Calculated properties

tetragonal OsGa3 in P42/mnm | GLLB-SC | electron effective mass 0.63 m_e
Sc3AlN4 in P-43m, +0.75% uniaxial strain along [110] | GLLB-SC | electron effective mass 0.44 m_e
NaCuTa2O6 in R3, at 2 GPa | PBEsol | electron effective mass 0.60 m_e
tetragonal Ruddlesden-Popper Sr3Hf2O7 in I4/mmm | PBEsol | electron effective mass 0.50 m_e
orthorhombic AgAuS in Cmcm | PBEsol (remark: doubtful: the gap is so narrow that the bands may be inverted) | electron effective mass 0.08 m_e
SnZnSe2, sheet | r²SCAN | electron effective mass 0.29 m_e
rhombohedral antimony(III) iodide (SbI3) in R-3, at the lattice parameters of AsI3 | PBEsol+D3(BJ) | electron effective mass 0.46 m_e
rhombohedral ScGaMgO4 in R3m | WC | electron effective mass 0.41 m_e
SnZnO2 in P4mm | rVV10 | electron effective mass 0.34 m_e
monoclinic SiGe5N8 in Pm, applied [010]–[001] shear of +0.75% | vdW-DF-cx | electron effective mass 0.31 m_e
rock-salt caesium fluoride, at 3 GPa | r²SCAN | electron effective mass 0.56 m_e
trigonal In2YAlN4 in P3m1 | PBEsol | electron effective mass 0.14 m_e
hexagonal WMoSe2Te2 in P-6m2 | PBE (remark: doubtful) | electron effective mass 0.43 m_e
cubic Na2KTlF6 in Fm-3m | PBE+U | electron effective mass 0.65 m_e
cubic trihafnium tetranitride in I-43d, -1% biaxial strain parallel to (111) | PBE | electron effective mass 0.38 m_e
Ge2SiN4 in P21/m | PBE | electron effective mass 0.33 m_e
monoclinic ZrSnGe2O8 in P2/m | PBEsol | electron effective mass 0.28 m_e
Rb3Ca2Cl7 in I4/mmm, +2% biaxial strain in the (110) plane | PBEsol | electron effective mass 0.44 m_e
rhombohedral Ca2SrP2O8 in R-3m, +3.6% strain along the [0001] axis, no transverse cell relaxation | r²SCAN | electron effective mass 1.61 m_e
monoclinic GeSi5N8 in Pm, -1.2% biaxial strain parallel to (001) | vdW-DF-cx | electron effective mass 0.76 m_e
BaSrF4 in P4/nmm | WC | electron effective mass 0.51 m_e
tetragonal Ba4ZrTiSn2O12 in I4/mmm, +2% biaxial strain parallel to (100) | PBEsol | electron effective mass 0.29 m_e
orthorhombic Sc2InN3 in Immm, uniaxial strain ε = -3.6% along [100] | r²SCAN | electron effective mass 0.43 m_e
Mg2CdZn2Se5 in Imm2 | vdW-DF-C09 | electron effective mass 0.13 m_e